## Ru (space group P63/mmc, hexagonal), randomly placed Ir atoms on Ru sites, defect-to-lattice-site ratio 6.2:100
PBEsol results
typical distance from Ir to the nearest Ir: 3.59 Å
typical distance from Ir to the nearest Ru: 2.63 Å
typical distance from Ru to the nearest Ru: 2.62 Å